Compound, Symmetry, System, Functional, Remark, Result
Rb2Hg3Pb2S8, P-1, -, GGA-PBEsol, without LO-TO splitting, highest Γ-point phonon frequency 334 1/cm
ScRhSnAl4, "P4/mmm, tetragonal", +0.5% biaxial strain in the (100) plane, r2SCAN+SOC, -, calculated E_gap 0.00 eV
Cu2InGaSe4, "I-4, tetragonal", -, r²SCAN, -, Voigt–Reuss–Hill shear modulus 10.94 GPa; modulus of elasticity (Hill average) 28.91 GPa; second-order elastic constant C11 47.55 GPa; second-order elastic constant C12 36.12 GPa; second-order elastic constant C13 13.29 GPa
C9H9ClO3, "P2_1, monoclinic", at 0.5 GPa, rVV10, -, wavenumber of the lowest-lying optical phonon at the Brillouin zone centre (negative if imaginary) 22.57 1/cm
RbNa2P, R3m, -, PET-MAD-S 1.6 (machine-learned potential), -, second-order elastic constant C44 4.60 GPa; νH 0.229; polycrystalline P-wave velocity 3.744 km/s; transverse elastic wave velocity in the polycrystal 2.220 km/s; Debye temperature (elastic) 228.8 K
Pu2Ni, "P-62m, hexagonal", -, GGA-PBEsol, not the ground state, cell volume per atom 20.1 Å³/atom
Ba4SnGe3O12, P1, +1% biaxial strain in the (001) plane, r²SCAN, -, cell volume per atom 17.6 Å³/atom
BaIrO2, "Cmcm, orthorhombic", +1% biaxial strain in the (010) plane, rVV10+SOC, -, "near-Fermi-level density of states (DOS, window half-width ≈ 0.2 eV) 0.416 states/eV per atom"
Si5Ge6C, P3m1, -, GGA-PBEsol, -, formation energy per atom 0.23 eV/atom
Pd5AuAgIn5, "Cm, monoclinic", +0.5% biaxial strain in the (100) plane, WC, -, "near-Fermi-level density of states (DOS, window half-width ≈ 0.4 eV) 0.385 states/eV per atom"
SrAuAl, "Pnma, orthorhombic", -, MACE-MPA-0 (machine-learned potential), -, cell volume per atom 24.1 Å³/atom
indium monosulfide (InS), "Pnnm, orthorhombic", +2.25% shear strain between [010] and [100], TASK, -, median optical transition energy 5.571 eV
Cu2TlAlSe4, "C2, monoclinic", -, r²SCAN, -, total-energy difference E − E(ordered I-42m) 3.385 meV atom⁻¹
Sr3Ga2Cu2O5Se2, "I4/mmm, tetragonal", "+1% uniaxial strain along [100], other dimensions held", r²SCAN, -, energy relative to the unstrained structure 0.710 meV atom⁻¹; uniaxial stress σ (positive in tension) 1.728 GPa
La2ScAg, "I4/mmm, tetragonal", -, GGA-PBEsol, -, formation energy per atom -0.08 eV/atom
Ta5Al, "Cmmm, orthorhombic", "+2.25% uniaxial strain along [010], other dimensions held", EAM (force field), doubtful: it relaxed to a cell whose proportions differ from the given one's by over 8%, energy relative to the unstrained structure 7.114 meV atom⁻¹; uniaxial stress σ (positive in tension) 5.495 GPa
Rh4CuAl3, "R-3m, rhombohedral", -0.5% uniaxial strain along [1-100], r²SCAN, -, calculated E_gap 0.00 eV
TiMnCo4, "F-43m, cubic", -, MN15-L, doubtful, net magnetic moment μ 1.57 μ_B/atom
MnFeRhGe, "F-43m, cubic", -, GGA-PBEsol, without LO-TO splitting, highest Γ-point phonon frequency 251 1/cm
Zr2FeSi2, "C2/m, monoclinic", -, r²SCAN, -, "near-Fermi-level density of states (DOS, window half-width ≈ 0.2 eV) 0.484 states/eV per atom"
BaMoSe3, "P6_3/mmc, hexagonal", -, LDA, -, net magnetic moment μ 0.26 μ_B/atom
Sc3Pb7, "Cmmm, orthorhombic", -, GGA-PBEsol, -, formation energy per atom -0.25 eV/atom
CdZn6Se7, "R3m, rhombohedral", +0.75% biaxial strain in the (0001) plane, Stillinger-Weber (force field), -, cell volume per atom 23.6 Å³/atom
GaB3NPAs2, "Cm, monoclinic", -, MGGAC, -, calculated minimum vertical band gap 1.097 eV
WRe2S4Se2, "P-6m2, hexagonal", -, r2SCAN+rVV10, -, calculated E_gap 0.00 eV
MgNi2O3, C2/c, -, GGA-PBEsol, not the ground state, "near-Fermi-level density of states (DOS, window half-width ≈ 0.4 eV) 0.447 states/eV per atom; spin polarization P close to the Fermi level -18.22 %; maximum local spin moment 1.380 μ_B; total-energy difference E − E(ordered Immm) 2.038 meV atom⁻¹"
Ni2PdSn2, "P3m1, trigonal", -, HSE06, -, "near-Fermi-level density of states (DOS, window half-width ≈ 0.2 eV) 0.316 states/eV per atom"
YScO4, "Cm, monoclinic", +1% biaxial strain in the (001) plane, r²SCAN, -, hole effective mass (harmonic mean over directions) 1.853 m0; energy relative to the unstrained structure 1.728 meV atom⁻¹; average in-plane stress (σxx + σyy)/2 (tensile > 0) 2.580 GPa
Zr4C3P, "R-3m, rhombohedral", -, r²SCAN, -, second-order elastic constant C33 376.2 GPa; second-order elastic constant C44 160.8 GPa; νH 0.206; polycrystalline P-wave velocity 7.973 km/s; transverse elastic wave velocity in the polycrystal 4.850 km/s; Debye temperature (elastic) 656.2 K
Fe2CoB2, "P4/mbm, tetragonal", -, GGA-PBEsol, -, net magnetic moment μ 0.84 μ_B/atom
ScPdSn, "P-62m, hexagonal", +2% uniaxial strain along [0001], r²SCAN, -, cell volume per atom 19.6 Å³/atom
LuGe3, Cmcm, -, GGA-PBEsol, -, "near-Fermi-level density of states (DOS, window half-width ≈ 0.2 eV) 0.316 states/eV per atom; Voigt–Reuss–Hill shear modulus 59.55 GPa; modulus of elasticity (Hill average) 145.0 GPa; νH 0.217; polycrystalline P-wave velocity 4.388 km/s; transverse elastic wave velocity in the polycrystal 2.637 km/s"